DFT results

At the r2SCAN meta-GGA level, CaMg₂Cu [Cmcm, orthorhombic] shows a C_abs/V of a small sphere in water (400–700 nm) of 20 μm²/μm³ and a C_abs/V of a small sphere in water (700–1350 nm) of 4.0 μm²/μm³.

According to r2SCAN meta-GGA, Rh₅ZnGa₆ [Immm, orthorhombic] has a C_abs/V of a small sphere in water (400–700 nm) of 15 μm²/μm³ and a C_abs/V of a small sphere in water (700–1350 nm) of 6.4 μm²/μm³.